Simulation summary

reactant complex of the gas-phase ligand exchange Ta((CH3)3CN)(N(CH3)2)3 + Al(CH3)2Cl → Ta((CH3)3CN)(N(CH3)2)2Cl + Al(N(CH3)2)(CH3)2, singlet by ωB97X-D3(BJ) → Ta–N separation for the bond that undergoes scission in the reaction 1.98 Å, tantalum-nitrogen bond order from Mayer analysis for the bond that the reaction breaks 1.20, Al–Cl separation for the bond that undergoes scission in the reaction 2.28 Å, aluminum-chlorine bond order from Mayer analysis for the bond that the reaction breaks 0.65, distance between the Ta and Cl atoms that become bonded in the reaction 2.67 Å, Ta-Cl Mayer bond order (bond formed by the reaction) 0.45